{"compound": "tantalum digermanide", "space_group": "I4/mmm, #139", "method": "RPA@r²SCAN", "total energy with respect to the P6222 structure [meV per atom]": 53.09}